DFT results

| Formula | Symmetry | System | Theory | Result |
|---|---|---|---|---|
| MnB2TiO6 | R-3 | - | HSE06 | lattice constant a 4.702 Å; lattice constant c 14.97 Å |
| ScRh2Ni | P4/mmm | Ir_{Rh} defect, sublattice concentration 1/16 | r2SCAN | lattice constant a 3.908 Å; lattice constant c 3.675 Å; mean distance from the doped site to its 12 nearest neighbours 2.707 Å; change in volume per atom 0.073 % |
| SrNiAs2 | C2/c | - | r2SCAN | lattice constant a 4.408 Å; lattice constant b 16.34 Å; lattice constant c 4.439 Å |
| SrMgPdGe2 | I-4m2 | - | r2SCAN | lattice constant a 4.315 Å; lattice constant c 11.17 Å; density 5.806 g/cm³; mean distance to the nearest neighbour 2.723 Å; shortest distance between two atoms 2.509 Å |